r2SCAN with HSE06 band edges run on ordered In₀.₂₅Ga₀.₇₅N (space group P-43m, cubic), Ga self-interstitial (Gaᵢ), reservoirs: phases into which the host would decompose (remark: further charges may be stable) finished: formation energy for EF in the middle of the band gap = 3.46 eV